When Mg₂HfPt₃ (101̄0) (P3̄m1) (7.9 Å film) is calculated with r2SCAN, the average nearest-neighbour interatomic distance is 2.637 angstrom, the vertical distance between the film's topmost and bottommost nuclei is 6.613 angstrom and the shortest interatomic contact is 2.564 angstrom.
When the (010) surface of TaNbNi2Al4 (Cm) (7.5 Å film) is calculated with r2SCAN, the average nearest-neighbour interatomic distance is 2.483 angstrom, the vertical distance between the film's topmost and bottommost nuclei is 6.151 angstrom and the shortest interatomic contact is 2.381 angstrom.